With optB88-vdW//rev-vdW-DF2, we obtain for the elementary step AlH(CH3)2Cl* → AlH(CH3)Cl* + CH3* on Al-terminated γ-phase TiAl(110) (remark: the same calculation in rev-vdW-DF2 missed its lab check; a bond is so stretched that an adsorbate may be little more than its pieces; a lower path, on which other bonds change too, may exist; further bonds break past the saddle) an intrinsic activation energy of the surface step, from the adsorbed reactant of 0.25 eV. Calculations on interstitial Fe next to interstitial H in diamond cubic Si in Fd-3m (charge +2, spin 3/2, about Cs symmetry, nucleus: Fe with 10 Si at 2.42 to 2.81 Å, part of the defect and with the most spin) with PBEsol on HSE06 geometries (remark: transition-metal guests' couplings missed their lab check; the orbital term is left out, and may be large) yield an isotropic component of the ⁵⁷Fe A tensor of -10.6 MHz and an iron-57 axial hyperfine constant (A∥ − A_iso)/2 of -0.07 MHz. With rev-vdW-DF2, we obtain for cyclo-CH(O)CHCHCHCHCH adsorbed on Ru(10-15) a d(O_ads–Ru_surf), shortest of 1.93 angstrom, a d(C_ads–Ru_surf), shortest of 2.12 angstrom, an O-C bond length of the adsorbed species of 1.43 angstrom and a maximum C–C bond distance in the adsorbate of 1.52 angstrom. Calculations on the reaction cyclo[C(CHCH3)CHCHCHCH]* → cyclo[C(CHCH2)CHCHCHCH]* + H* on Ni-terminated δ-Ni2Si(100) (axes b < a < c) with RPBE//rev-vdW-DF2 yield an intrinsic activation energy of the surface step, from the adsorbed reactant of 0.81 eV and a transition-state level on the energy profile, with the gas-phase reactant as zero of -0.31 eV. Calculations on an unsupported 2-cation-layer HfO2 (001) slab cleaved from the monoclinic P21/c phase (uncapped, lattice free to relax in plane, pre-relaxation areas) with r2SCAN+rVV10 (remark: not checked against measurements; the film left that phase as it relaxed, and what it became depends on the search; the k-mesh can miss a band edge) yield an ionisation energy (mean of both faces) of 8.75 eV, an E_vac − E_CBM averaged over both faces of 3.15 eV and a calculated band gap (counting any surface states) of 5.61 eV. With harmonic transition-state theory on RPBE//rev-vdW-DF2, we obtain for the reaction TiBr4* + H* → TiBr3* + HBr* on Si-terminated C54-TiSi2(111) a log₁₀(k_1/s⁻¹), forward step, per site with θ = 1 for each adsorbed reactant, T = 200 °C of 3.2, a log₁₀(k_1/s⁻¹), forward step, per site with θ = 1 for each adsorbed reactant, T = 300 °C of 5.0, a log₁₀(k_1/s⁻¹), forward step, per site with θ = 1 for each adsorbed reactant, T = 400 °C of 6.3 and a log₁₀(k_−1/s⁻¹), reverse step, per site with θ = 1 for each reacting adsorbate, T = 300 °C of 9.7. With vdW-DF2, we obtain for AlCl3 adsorbed on a bare NiAl(110) slab (undissociated, 1.08 molecules/nm²) (remark: the same calculation in r2SCAN+rVV10 missed its lab check; counts from the monomer, though the vapour can be largely dimers) a binding energy to the surface (negative if bound) of -1.01 eV. Calculations on the gas-phase reaction [Ge(NEtMe)2]2 → 2 Ge(NEtMe)2 with ωB97M(2)//PBE0-D3(BJ) (remark: not checked against measurements) yield a heat of dissociation at 298 K of 76.9 kJ/mol. With HSE06 on r2SCAN geometries, we obtain for an In atom (neighbours O at 2.08, 2.13, 2.16, 2.20 and 2.23 Å; nearest metal In at 3.08 Å; 4.96 Å from the defect) at an O vacancy holding one H (charge 0; as H on metal; the missing O was bonded to 3 In; nearest metals In at 2.1 Å, In at 2.5 Å, In at 2.5 Å, In at 3.3 Å and In at 3.6 Å) in non-crystalline In2O3 (remark: not checked against measurements; a learned potential made the glass; it may ionize in a larger cell; this method's Ga and In couplings were 30 to 70% too small in two measured radicals; the isotropic part lacks core polarization; this form is never the stable one in HSE06) a Fermi contact term for ¹¹⁵In of 96.0 MHz, a smallest-magnitude principal value of the ¹¹⁵In hyperfine tensor of 92.0 MHz, a ¹¹⁵In hyperfine coupling tensor principal component (intermediate in magnitude) of 93.0 MHz and an A_max(¹¹⁵In) (hyperfine principal value of largest magnitude) of 102 MHz. Calculations on the gas-phase reaction IrCl3 + H2 → IrHCl2 + HCl with ωB97M(2)//ωB97M-V (remark: not checked against measurements; oxidative addition wasn't searched) yield a single-step enthalpy of the transition state relative to separated reactants at 298 K of 34.6 kJ/mol. Calculations on an In atom (bonded to 6 O; 2.63 Å from the defect) at interstitial H (charge -1; as a hydroxyl; nearest metals Ga at 2.5 Å, In at 2.6 Å, In at 2.7 Å, Ga at 2.8 Å and In at 3.1 Å) in amorphous indium gallium zinc oxide with an atomic ratio of In:Ga:Zn = 4:1:1 with r²SCAN (remark: such values missed their lab check, which had only other elements; a learned potential made the glass; metals trap two of the electrons, and in HSE06 such forms are almost never as stable as charge +1; includes a lasting rearrangement of the glass) yield a ¹¹⁵In NQCC (C_Q) of 136 MHz and an asymmetry parameter of the nuclear quadrupole interaction of 0.80. Calculations on the aqueous [MoF6]³⁻ ion (octahedral, S = 3/2) with B3LYP-D4/C-PCM with no outer waters yield a bond distance between Mo and F of 2.083 angstrom.